DFT results

Crystal; Space group; Functional; Remark; Energy of mixing from AlN and AlSb in the P63mc structure [meV/atom]
Al4 N3 Sb1; Cm; DFT-LDA; doubtful: it includes the strain energy of another functional's geometry; 467.9